r²SCAN+rVV10 on r²SCAN geometries run on hydrogen-terminated silicon (100)-(2×1) with singly capped dimer atoms, modified by adding 0.8 × 10¹⁴ cm⁻² of HF, recoil ejection of SiHF from the surface, center-of-mass impulse on SiHF along the outward normal, with its Si atom 1.34 Å below the highest atom and 2 Si-Si bonds to the substrate, cell area 1.18 nm², T = 0 K (remark: the same calculation in r2SCAN missed its lab check on differences between elements' cohesive energies) finished: E_removal (neutral SiHF to infinite separation, unrelaxed) = 4.67 eV